Within optPBE-vdW, VW2NbC4 (space group Cmmm) (remark: doubtful: it includes the strain energy of another functional's geometry) is found to have a formation energy of -0.2 eV/atom.
Cd$_{2}$Zn$_{3}$S$_{3}$Se$_{2}$ (space group R3m, #160) was studied in HSE06, where its formation energy equals -0.8 eV/atom.